DFT results

| crystal | symmetry | system | theory | result |
|---|---|---|---|---|
| monoclinic PbRb2Se2 | P21/c | - | hybrid DFT (HSE06) | calculated energy band gap 2.0 eV |
| monoclinic KHS3 | P21 | (120) surface | r²SCAN+rVV10 | surface energy per unit area 0.3 J/m2 |